At the r2SCAN+rVV10 level, X1-LSO shows a net moment of 0.0 μB per atom.
At the r2SCAN+rVV10 level, Cu2MgSiSe2S2 in C2 shows a net moment of 0.0 μB per atom.
At the r²SCAN level, Pb3GeO5 in P21 shows a net moment of 0.0 μB per atom.
At the r2SCAN+rVV10 level, In2AlAs3 in I-4m2 shows a net moment of 0.0 μB per atom.